crystal & symmetry & system & functional & remark & result \\
\hline
amorphous Si3N4 with 4.3 NH2 and 4.3 NH per nm² & - & reaction N-H* + PCl3 → N-PCl2* + HCl, 1.16 nm² cell, gas at 10 Pa & transition-state theory on HSE06-D3(BJ)//r2SCAN+rVV10 & r2SCAN+rVV10 missed its lab check on sticking probabilities; its edge-sharing tetrahedra may be unusually reactive; one patch of a glass that a learned potential made; the adsorbed by-product has given its proton to another atom; the slab has a lower form & log10 of the reverse rate constant in s⁻¹ (250 °C) -3.0 \\
NCO⁻ + HfCl$_3$ fragmentation channel in DEA to gaseous HfCl$_3$(NCO) & - & - & B2GP-PLYP-D3(BJ)//ωB97X-D3(BJ) & not checked against measurements & thermochemical threshold energy at 0 K 2.03 eV \\
NiCl$_2$(s) & R-3m & etch reaction NiCl2(s) + NH3(g) → NiCl2(NH3)(g) & r2SCAN+rVV10 & - & overall reaction energy per atom removed 1.30 eV \\
α-PbO$_2$-type TiO$_2$ with 3 Hf substituted for Ti per 8 formula units & - & stress-free P1 structure, one SQS configuration & r2SCAN+rVV10 & not checked against measurements; the α-PbO2-type cell's phonons weren't tested & shortest lattice constant 4.701 Å; middle lattice constant 4.984 Å; longest lattice constant 5.595 Å; volume per formula unit 32.78 Å³; largest displacement from an ideal site 0.17 Å \\
polar orthorhombic (Pca21) Hf$_{0.5}$Zr$_{0.5}$O$_2$ with Mg on 3.12% of the cation sites and compensating vacancies on 1.56% of the O sites & - & ε$_{xx}$ = ε$_{yy}$ = +2% referred to the polar phase's (001) plane, this phase's own lowest-energy orientation, one SQS realization, Zr$_{16}$Hf$_{15}$MgO$_{63}$ & DFT (PBEsol) & not checked against measurements & energy relative to the polar Pca21 film -13.4 meV per formula unit \\
Ge & - & Be$_{\mathrm{i}}$ migration, path: the lowest for long-range travel, charge +2 & DFT (PBEsol) & - & migration barrier 0.05 eV \\
InP & - & carbon dopant on a phosphorus site, defects of charge -1 at 1 × 10²⁰ cm⁻³, no scattering by free electrons or holes & r2SCAN + T-matrix and Boltzmann transport & this method missed its lab check on dopants that give free carriers & mean phonon-defect scattering rate from the mass change alone (0.5 THz) 0.0014 ns⁻¹; mean phonon-defect scattering rate from the mass change alone (1 THz) 0.026 ns⁻¹; mean phonon-defect scattering rate from the mass change alone (1.5 THz) 0.21 ns⁻¹; mean phonon-defect scattering rate from the mass change alone (2 THz) 1.1 ns⁻¹; mean phonon-defect scattering rate from the mass change alone (3 THz) 0.94 ns⁻¹ \\
Al(C$_2$H$_5$)$_2$Br on Al-terminated gamma-TiAl(110) & - & - & optB88-vdW//rev-vdW-DF2 & the same calculation in rev-vdW-DF2 missed its lab check on binding energies; some starts fell apart, so it may be short-lived & harmonic free energy of adsorption at 10 Pa (200 °C) -0.11 eV; harmonic free energy of adsorption at 10 Pa (300 °C) 0.17 eV; harmonic free energy of adsorption at 10 Pa (400 °C) 0.45 eV \\